First-principles data

PtO(acac)* on Pt(111), acac: acetylacetonate
functional: rev-vdW-DF2
sum of net atomic Bader charges over the adsorbate: -0.14 e
work function change upon adsorption at one adsorbate per 1.29 nm²: -1.02 eV
ω_max of the adsorbate (harmonic): 3048 cm⁻¹

H/Si(001)-(2×1) with rebonded SB-type steps, reaction PH3(g) + H* → PH2* + H2(g) (exchange with a surface group; the two bonds swap partners) at a surface Si atom that is rebonded to a step, in-plane supercell area 4.73 nm²
functional: ωB97M-V//r2SCAN+rVV10 with a CCSD(T) cluster correction
remark: not checked against measurements
adsorption energy of the reactant before it reacts (negative values mean binding): -0.32 eV
reaction energy from separated reactants to separated products: -0.23 eV
reaction energy excluding product desorption (separated reactants to adsorbed products): -0.30 eV
desorption energy of the gaseous product: 0.08 eV

acetic acid adsorbed on bare bixbyite Y2O3(111), molecular adsorption, coverage 0.52 nm⁻²
functional: RPBE-D3//r2SCAN+rVV10
remark: at best metastable, as a reacted form is lower in r2SCAN+rVV10
energy of adsorption, negative when adsorption is favorable: -1.05 eV

gas-phase dissociative electron attachment e⁻ + GaBr3(SMe2) → GaBr2(SMe2) + Br⁻
functional: PBE0-D3(BJ)//ωB97X-D3(BJ)
remark: not checked against measurements
0 K thermochemical limit for the reaction: 0.47 eV

MgO/BeO superlattice (rock salt, (001) orientation), repeat unit of 5 then 1 cation layers, unstressed, symmetry P21, pseudocubic cell with b ≥ a
functional: PBEsol on r2SCAN+rVV10 geometries
remark: not checked against measurements; functionals give different space groups
average BEC of Mg along a: 1.97 e
mean magnesium dynamical effective charge along the b axis: 1.97 e
average c-axis Born charge of magnesium: 1.95 e
average BEC of Be along a: 1.66 e
mean beryllium dynamical effective charge along the b axis: 1.89 e
average c-axis Born charge of beryllium: 2.12 e

SrCu4As2 [R-3m], r2SCAN structure
functional: LAK + Boltzmann transport with a constant mean free path
remark: the same calculation in r2SCAN missed its lab check
ordinary RH at 295 K (H ∥ a, low-field limit, negative if electron-like): -14.1 ×10⁻¹⁰ m³/C
normal Hall coefficient at 295 K in a weak magnetic field parallel to c (negative for n-type conduction): 7.54 ×10⁻¹⁰ m³/C
directional mean of the ordinary Hall coefficient for ωcτ ≪ 1 at 295 K (RH < 0 for electrons): -6.91 ×10⁻¹⁰ m³/C

an O vacancy holding one H in amorphous In-Ga oxide (In:Ga = 2:1), mean over sites, Fermi level at the conduction band minimum, against ½O2 and ½H2
functional: HSE06 hybrid DFT
remark: a learned potential made the glass; not checked against measurements
defect formation energy, q = +1: 2.86 eV

amorphous HfO2 surface bearing 6.7 OH groups per nm², reaction O-H* + Hf(MeCp)2Me2 → O-Hf(MeCp)Me2* + MeCpH (Hf(MeCp)2Me2 = dimethylbis(methylcyclopentadienyl)hafnium) at a full inhibitor layer of acetic acid (bound by AcOH + OH* → C2H3O2* + H2O; 6.7 per nm²), less one molecule per cell,, A = 1.19 nm², P = 10 Pa
functional: transition-state theory on ωB97M-V//r2SCAN+rVV10
remark: not checked against measurements; a higher saddle may lie on the way; a surface atom is drawn up, over an unknown barrier; from a constrained structure, not a true saddle; one patch of a glass that a learned potential made; the true top may be higher; with estimated vibrations
base-10 logarithm of the unimolecular rate constant from the adsorbed state in s⁻¹ at 250 °C: -11.3

atomic Al adlayer on Ru(10-11), slab cell with a surface area of 0.93 nm²
functional: RPBE//rev-vdW-DF2
remark: not checked against measurements
integral formation energy per adsorbate at 1.1 nm⁻², Al(s) reference: -1.19 eV
integral formation energy per adsorbate at 4.3 nm⁻², Al(s) reference: -1.22 eV
integral formation energy per adsorbate at 7.6 nm⁻², Al(s) reference: -1.22 eV
integral formation energy per adsorbate at 9.7 nm⁻², Al(s) reference: -1.14 eV
integral formation energy per adsorbate at 11.9 nm⁻², Al(s) reference: -1.10 eV
integral formation energy per adsorbate at 15.1 nm⁻², Al(s) reference: -1.02 eV

amorphous Ga-Zn mixed oxide with a molar Ga-to-Zn ratio of 5:1, Zn atom (neighbours O at 1.90, 1.96, 1.97, 2.13 and 2.29 Å; nearest metal Ga at 3.16 Å), defect-free, melt-quenched sample 2
functional: r2SCAN meta-GGA
remark: not checked against measurements; a learned potential made the glass
ΔEB(Zn 1s, initial state) with respect to the pristine-film Zn average: -0.45 eV

free pair of neutral boron and cesium atoms, for the lowest-energy unrestricted determinant found
functional: scalar-relativistic ωB97M-V
remark: unlike r2SCAN's
excess of α over β electrons at an interatomic distance of 0.8 Å: 0.00

dissociative electron attachment to gas-phase MoOClI yielding Cl⁻ and MoOI
functional: ωB97M-V//ωB97X-D3(BJ)
remark: not checked against measurements
0 K thermochemical limit for the reaction: 0.86 eV